First-principles data

Calculations on the formation of the [PtCl2(OH)3(H2O)]⁻ anion by H⁺ release from aqueous [PtCl2(OH)2(H2O)2] with ωB97M-V/SMD//B3LYP-D4 with 12 explicit outer waters (remark: this method missed its lab check; the method's mean absolute error on like measurements is 1.6 log units) yield a pKa at 25 °C of 1.6 and a standard Gibbs energy of reaction at 25 °C of 9.4 kJ/mol. With PBE0-D3(BJ)/SMD//B3LYP-D4 with no outer waters and a literature proton hydration energy, we obtain for the formation of the [VOF3(OH)(H2O)]⁻ anion by H⁺ release from aqueous [VOF3(H2O)2] (remark: the same calculation in ωB97M-V/SMD missed its lab check; the method's mean absolute error on like measurements is 4.1 log units) a pKa at 25 °C of 1.0. Calculations on the aqueous equilibrium [Ga(C2H6O7P2)(OH)(H2O)3] ⇌ [Ga(C2H5O7P2)(OH)(H2O)2]⁻ + H2O + H⁺ (ligand, in any protonation state: 1-hydroxyethane-1,1-diphosphonate) with r2SCAN-D4/SMD//B3LYP-D4 with no outer waters and a literature proton hydration energy (remark: the same calculation in ωB97M-V/SMD missed its lab check; the method's mean absolute error on like measurements is 4.0 log units) yield a pKa at 25 °C of 2.6. With PBE0-D3(BJ)/SMD//B3LYP-D4 with 12 explicit outer waters, we obtain for the aqueous equilibrium [Zn(NO3)(H2O)5]⁺ ⇌ [Zn(NO3)(OH)(H2O)3] + H2O + H⁺ (ligand, in any protonation state: nitrate) (remark: the same calculation in ωB97M-V/SMD missed its lab check; the method's mean absolute error on like measurements is 2.2 log units) a pKa at 25 °C of 5.4. With PBE0-D3(BJ)/SMD//B3LYP-D4 with 12 explicit outer waters, we obtain for the aqueous deprotonation reaction [BiCl2(H2O)6]⁺ → [BiCl2(OH)(H2O)2] + H⁺ + 3 H2O (remark: the same calculation in ωB97M-V/SMD missed its lab check; the method's mean absolute error on like measurements is 2.2 log units) a pKa at 25 °C of -3.2. Calculations on the aqueous equilibrium [Mn(HO2)(H2O)5]²⁺ ⇌ [Mn(O2)(H2O)4]⁺ + H2O + H⁺ (ligand, in any protonation state: peroxide) with r2SCAN-D4/SMD//B3LYP-D4 with 12 explicit outer waters (remark: the same calculation in ωB97M-V/SMD missed its lab check; the method's mean absolute error on like measurements is 2.6 log units; spin-contaminated) yield a pKa at 25 °C of 2.3. With r2SCAN-D4/SMD//B3LYP-D4 with 12 explicit outer waters, we obtain for [Ru(OH)(H2O)5]2+ = [Ru(OH)2(H2O)4]+ + H+ (aqueous) (remark: the same calculation in ωB97M-V/SMD missed its lab check; the method's mean absolute error on like measurements is 2.6 log units) a pKa at 25 °C of 1.6. With r2SCAN-D4/SMD//B3LYP-D4 with 12 explicit outer waters, we obtain for the dissociation of C6H8N3O2⁻ into H⁺ and C6H7N3O2²⁻ in water (ligand, in any protonation state: L-histidinate) (remark: the method's mean absolute error on like measurements is 2.0 log units) a pKa at 25 °C of 12.9. Calculations on the aqueous equilibrium [Bi(H2PO4)(H2O)7]²⁺ ⇌ [Bi(H2PO4)(OH)(H2O)4]⁺ + 2 H2O + H⁺ (ligand, in any protonation state: phosphate) with r2SCAN-D4/SMD//B3LYP-D4 with 12 explicit outer waters (remark: the same calculation in ωB97M-V/SMD missed its lab check; the method's mean absolute error on like measurements is 2.6 log units) yield a pKa at 25 °C of 3.0. With LC-ωPBE-D3(BJ)/SMD//B3LYP-D4 with no outer waters and a literature proton hydration energy, we obtain for the aqueous equilibrium [Zr(O2)(OH)2(H2O)2] ⇌ [Zr(O2)(OH)3(H2O)]⁻ + H⁺ (ligand, in any protonation state: peroxide) (remark: the same calculation in ωB97M-V/SMD missed its lab check; the method's mean absolute error on like measurements is 4.1 log units) a pKa at 25 °C of 8.7. Calculations on [In(H2PO4)(H2O)5]2+ = [In(HPO4)(H2O)5]+ + H+ (aqueous) (ligand, in any protonation state: phosphate) with DLPNO-CCSD(T)/CBS//B3LYP-D4 plus ωB97M-V/SMD solvation with no outer waters and a literature proton hydration energy (remark: the same calculation in ωB97M-V/SMD missed its lab check; the method's mean absolute error on like measurements is 4.4 log units) yield a pKa at 25 °C of 1.1. With ωB97M-V/C-PCM//B3LYP-D4 with no outer waters and a literature proton hydration energy, we obtain for [MoO2(H2O)4]2+ = [MoO2(OH)(H2O)3]+ + H+ (aqueous) (remark: the same calculation in ωB97M-V/SMD missed its lab check) a pKa at 25 °C of -20.3. With ωB97M-V/C-PCM//B3LYP-D4 with no outer waters and a literature proton hydration energy, we obtain for the addition of H2O to aqueous [Ge(H3SiO4)(OH)3] with loss of H⁺ to form [Ge(H3SiO4)(OH)4]⁻ (ligand, in any protonation state: silicate) (remark: the same calculation in ωB97M-V/SMD missed its lab check) a pKa at 25 °C of 6.3. With r2SCAN-D4/SMD//B3LYP-D4 with no outer waters and a literature proton hydration energy, we obtain for the acid dissociation [Cr(OH)(H2O)4]⁺ ⇌ [Cr(OH)2(H2O)3] + H⁺ in water (remark: the same calculation in ωB97M-V/SMD missed its lab check; the method's mean absolute error on like measurements is 4.0 log units) a pKa at 25 °C of 10.5. With r2SCAN-D4/SMD//B3LYP-D4 with 12 explicit outer waters, we obtain for the formation of the [ReO3Cl(OH)(H2O)]⁻ anion by H⁺ release from aqueous [ReO3Cl(H2O)2] (remark: the same calculation in ωB97M-V/SMD missed its lab check; the method's mean absolute error on like measurements is 2.6 log units; a species may have a lower form) a pKa at 25 °C of 2.4. Calculations on [Ni(OH)(H2O)5]2+ = [Ni(OH)2(H2O)4]+ + H+ (aqueous) with r2SCAN-D4/SMD//B3LYP-D4 with 12 explicit outer waters (remark: the same calculation in ωB97M-V/SMD missed its lab check; the method's mean absolute error on like measurements is 2.6 log units; a ligand is largely a radical, so the oxidation state is only formal) yield a pKa at 25 °C of -4.1.